DFT results

Q: What does r2SCAN meta-GGA give for an O atom (bonded to 2 Ga and 2 Zn; to 2 Ga and 1 Zn without the defect; 3.88 Å from the defect) at interstitial H (charge -1; as H on metal; nearest metals Ga at 1.6 Å, Zn at 2.0 Å, Ga at 2.8 Å, In at 3.0 Å and Ga at 3.3 Å) in amorphous InGaZnO$_{4}$ (a-InGaZnO$_{4}$) (remark: such values missed their lab check; a learned potential made the glass; usually not the lowest form at this charge; includes a lasting rearrangement of the glass; the sign means little, as η is near 1)?
A: The quadrupole coupling C_Q of ¹⁷O is 2.32 MHz and the field-gradient asymmetry η is 0.90.